First-principles data

perovskite SrTiO3 with 1 Zr for Ti in 4 formula units, (111) film at 0% biaxial strain, space group P1
functional: PBEsol
remark: not checked against measurements; for one orientation of the dopants
lowest zone-centre optical mode frequency (20-atom cell, LO–TO splitting neglected): 40 cm⁻¹
max. optical phonon freq. at Γ (20-atom cell, no NAC): 816 cm⁻¹